[r2SCAN+rVV10] Ir(111) on an YTaO₄(010) (M′-fergusonite type) substrate: interfacial spacing d = 2.11 Å
[HSE06 with r2SCAN's spin-orbit shift] MoSeTe/WS₂ heterobilayer: calculated band gap E_g of WS₂ = 2.044 eV, calculated band gap E_g of MoSeTe = 1.592 eV
[r2SCAN+rVV10] NbRuSb(100)/GdInO₃(101̄0): ideal work of separation = 2.07 J m-2, closest atomic contact across the interface = 1.85 Å, interfacial dipole = 0.71 eV
[r2SCAN+rVV10] Mo(111)/1L-phosphorene (remark: the sheet didn't stay whole): W_ad (unrelaxed) = 5.926 J m-2, height of the monolayer above the substrate surface = 1.422 Å, WF of the contact = 4.126 eV, vacuum level with the sheet relative to that without it = 0.691 eV
[r2SCAN+rVV10] WTe₂(001)/P(010) (remark: this method failed a lab check: work of separation): ideal work of separation = 0.33 J m-2
[r2SCAN+rVV10] Fm-3m Co(100) on I-42d CuAlSe2(103): closest atomic contact across the interface = 2.35 Å, interfacial dipole = -0.45 eV
[r2SCAN+rVV10 with HSE06 band edges] YIr₂(100) deposited on BiGaO₃(001) (remark: this method failed a lab check: a barrier's change between two metals on one substrate): electron Schottky barrier = 0.41 eV, hole Schottky barrier = 2.53 eV
[r2SCAN+rVV10 with HSE06 band edges] Al(111) on a SrF₂(111) (fluorite type) substrate: electron Schottky barrier = 2.09 eV
[r2SCAN+rVV10] SiTe₂(0001)/Ti₂GaC(0001): ideal work of separation = 3.27 J m-2, closest atomic contact across the interface = 2.57 Å, ΔΦ (SiTe₂ relative to Ti₂GaC) = -0.09 eV
[a dielectric-dependent hybrid + spin-orbit coupling] interface of PbSnₓTi₁₋ₓO₃ (x = 0.75) with BaₓPb₁₋ₓHfO₃ (x = 0.5), (001) orientation, at the in-plane lattice constant of PbSn₀.₇₅Ti₀.₂₅O₃ (remark: this method failed a lab check: barrier for electrons): conduction band lineup (Ba₀.₅Pb₀.₅HfO₃ measured from PbSn₀.₇₅Ti₀.₂₅O₃) = 0.421 eV
[r2SCAN+rVV10] Rh(001) on V-ended V3Si(001) (A15 structure): interfacial spacing d = 0.96 Å
[r2SCAN+rVV10] Mo₂N(001)/Pd(100): ideal work of separation = 3.86 J m-2, closest atomic contact across the interface = 2.33 Å, ΔΦ (Mo₂N relative to Pd) = -1.50 eV
[HSE06 + spin-orbit coupling] interface of Ge with In₀.₄₃₇₅Al₀.₀₆₂₅Ga₀.₅P, (110) orientation, at the in-plane lattice constant of GaAs: valence band lineup (Ge measured from In₀.₄₃₇₅Al₀.₀₆₂₅Ga₀.₅P) = 1.027 eV, calculated band gap E_g of Ge = 0.711 eV, calculated band gap E_g of In₀.₄₃₇₅Al₀.₀₆₂₅Ga₀.₅P = 2.045 eV
[r2SCAN with HSE06 band edges] GaAs(001)–LaPt₅ interface (remark: this method failed its lab check): electron Schottky barrier = 0.68 eV, hole Schottky barrier = 0.55 eV
[r²SCAN] Ir₃Y/a-HfSiO₄ (remark: a learned potential made the glass; this method failed a lab check: effective work function on HfO₂): gate electrode EWF = 3.985 eV
[r2SCAN+rVV10] Pt₂TlSe₃ in bilayer form (remark: this method failed a lab check: normal stiffness): out-of-plane interlayer stiffness = 68.1 GPa/nm
[r2SCAN with HSE06 band edges] Ta5Si3 on Si(111), with segregated P (remark: this method failed its lab check): electron Schottky barrier = 0.36 eV, hole Schottky barrier = 0.76 eV
[r2SCAN+rVV10] Ir(001) on Sr-ended SrHfO3(010) (orthorhombic perovskite structure): interfacial spacing d = 2.28 Å
[r2SCAN+rVV10] Cu(111) on a Hf-terminated SrHfO₃(010) (orthorhombic perovskite type) substrate (remark: this method failed a lab check: a work of adhesion's change between two substrates): ideal work of separation = 1.19 J m-2, work of adhesion (capped at twice the metal surface energy) = 1.19 J m-2, contact angle (CA) = 111 °
[r2SCAN+rVV10] NbAu₂(101̄0)/GdAlO₃(110): closest atomic contact across the interface = 2.13 Å, interfacial dipole = 1.26 eV
[r2SCAN+rVV10 with HSE06 band edges] Fm-3m ThN(111) on Fm-3m LaP(100) (remark: this method failed a lab check: a barrier's change between two metals on one substrate): electron Schottky barrier = -0.46 eV, hole Schottky barrier = 0.53 eV
[HSE06 + spin-orbit coupling] InP/In0.6875Al0.3125As0.625P0.375 on InP(001): conduction band lineup (In₀.₆₈₇₅Al₀.₃₁₂₅As₀.₆₂₅P₀.₃₇₅ measured from InP) = 0.128 eV, valence band lineup (InP measured from In₀.₆₈₇₅Al₀.₃₁₂₅As₀.₆₂₅P₀.₃₇₅) = -0.155 eV, calculated band gap E_g of InP = 1.384 eV, calculated band gap E_g of In₀.₆₈₇₅Al₀.₃₁₂₅As₀.₆₂₅P₀.₃₇₅ = 1.358 eV
[r²SCAN] largely disordered Ir₃Tl/a-ZrO₂ (remark: a learned potential made the glass; this method failed its lab check): gate electrode EWF = 4.477 eV
[r2SCAN+rVV10] MnIr(110)/rhombohedral InSe(0001) (remark: this method failed a lab check: work of separation): ideal work of separation = 1.24 J m-2
[r2SCAN+rVV10 with HSE06 band edges] Co₂MnSi(110) deposited on Ca₃PN(110) (remark: this method failed a lab check: a barrier's change between two metals on one substrate): electron Schottky barrier = 1.52 eV, hole Schottky barrier = 0.09 eV
[r2SCAN with HSE06 band edges] SiGe(110)–ZrRuSi interface (remark: this method failed its lab check): electron Schottky barrier = 0.59 eV, hole Schottky barrier = 0.44 eV
[r2SCAN+rVV10 with HSE06 band edges] SrNb₄O₆(001) deposited on Ag₃PO₄(100) (remark: this method failed a lab check: a barrier's change between two metals on one substrate): electron Schottky barrier = 1.01 eV, hole Schottky barrier = 0.75 eV
[r2SCAN+rVV10] Fm-3m Pb(110) on P4/mbm V3B2(110): ideal work of separation = 2.68 J m-2, closest atomic contact across the interface = 2.71 Å, ΔΦ (Pb relative to V₃B₂) = -1.10 eV
[r²SCAN] largely disordered Sc3Ti on amorphous ZrO2 with 4.5 O/nm² between them (remark: a learned potential made the glass): work function of the separated electrode = 3.211 eV
[r2SCAN+rVV10] YGe(010)/CoAl(110): ideal work of separation = 2.93 J m-2, closest atomic contact across the interface = 2.32 Å, ΔΦ (YGe relative to CoAl) = -0.65 eV
[r2SCAN with HSE06 band edges] Si(001)–ScPd interface (remark: this method failed its lab check): electron Schottky barrier = 0.19 eV, hole Schottky barrier = 0.93 eV
[r2SCAN+rVV10 with HSE06 band edges] GaS/WSe₂ heterobilayer (remark: this method failed a lab check: barrier for holes): valence band lineup (WSe₂ measured from GaS) = 1.579 eV